| Compound | System | Theory | Remark | Result |
|---|---|---|---|---|
| an O vacancy with added 2 H near the interface of amorphous SiO2 on amorphous InGaZnO4 | 3.3 Å into the amorphous InGaZnO4 from interface 1 | r²SCAN | one site in one model; the passivant doesn't stay bonded at the defect; this method missed its lab check | d(O-H), q = +4 0.971 Å; oxygen–hydrogen harmonic stretching wavenumber, charge state +4 3631 cm^-1; anharmonic ν(O-H), q = +4 3426 cm^-1; harmonic O–D stretching frequency, charge state +4 2644 cm^-1; anharmonically corrected O-D stretch wavenumber for charge state +4 2535 cm^-1 |
| tin on the gallium site with added hydrogen near the interface of a-Al₂O₃ on a-InGaZnO₄ | 0.6 Å into the a-InGaZnO₄ from interface 1 | r²SCAN | one site in one model; this method missed its lab check | d(O-H), q = +2 0.973 Å; oxygen–hydrogen harmonic stretching wavenumber, charge state +2 3580 cm^-1; anharmonic ν(O-H), q = +2 3353 cm^-1; harmonic O–D stretching frequency, charge state +2 2607 cm^-1; anharmonically corrected O-D stretch wavenumber for charge state +2 2487 cm^-1 |
| an O vacancy with added H near the interface of amorphous HfO2 on amorphous In3GaZn2O8 | 0.1 Å into the amorphous HfO2 from interface 1 | r²SCAN | one site in one model; the passivant doesn't stay bonded at the defect; this method missed its lab check | d(O-H), q = +3 0.966 Å; oxygen–hydrogen harmonic stretching wavenumber, charge state +3 3717 cm^-1; anharmonic ν(O-H), q = +3 3526 cm^-1; harmonic O–D stretching frequency, charge state +3 2706 cm^-1; anharmonically corrected O-D stretch wavenumber for charge state +3 2605 cm^-1 |